Formula; Space group; Functional; 589 nm refractive index for polarization 31° off the c-axis; Refractive index n along [010] at λ = 589 nm; Refractive index at 589 nm for light polarized at 18° to a
NHS2O4F2; P21; r2SCAN+rVV10 shifted to the HSE06 gap; 1.52; 1.56; 1.59